Calculated properties

| Compound | Symmetry | System | Theory | Volume [Å³/atom] |
|---|---|---|---|---|
| BaZrWO6 | P312 | - | CHGNet 0.3.0+D3(BJ) (machine-learned potential) | 16.1 |
| Cs2AgRhCl6 | P-3m1 | +2% biaxial strain in the (10-10) plane | PET-OMAD-S (machine-learned potential) | 29.3 |